First-principles data

ordered Na0.5Li0.5WO2 (space group C2/m), +1.5% axial strain in the [010] direction by PBEsol (remark: doubtful) => energy relative to the unstrained cell 2.454 meV/atom
RuPtO4 (space group Cmmm) by PBEsol => density of states within about 0.2 eV of the Fermi level 0.625 states/eV per atom
SnS2 (space group I-42d) by optB88-vdW (remark: doubtful: it relaxed to a cell whose proportions differ from the given one's by over 8%) => volume 27.7 Å³ per atom
Ba2SrIrO6 (space group Fm-3m), -1% axial strain in the [001] direction by PBEsol (remark: not the ground state) => largest spin moment on one atom 0.000 μB, energy relative to the unstrained cell 1.286 meV/atom, uniaxial stress, positive in tension -2.225 GPa